Simulation summary

* water-solvated [Hf(NH2O)(OH)3(H2O)2] complex, distorted pentagonal bipyramidal, singlet, ligand bound by 1 O on N and 1 amine N; ligand, in any protonation state: hydroxylamine: ωB97M-V/SMD//B3LYP-D4 with no outer waters Wiberg bond order from Hf to the ligand's O on N 0.62, Hf-N(amine) bond order (Wiberg) 0.38, lowest Wiberg index between hafnium and a hydroxo ligand 0.68, largest Wiberg index between hafnium and any coordinated OH⁻ 0.75, min. Hf–O(aqua) Wiberg bond order (WBO) 0.28, Hf–H₂O Wiberg bond order (highest value) 0.30